Simulation summary

| compound | symmetry | theory | formation energy [eV/atom] |
|---|---|---|---|
| WVP2Cl2 | P-6m2 | rev-vdW-DF2 | -0.10 |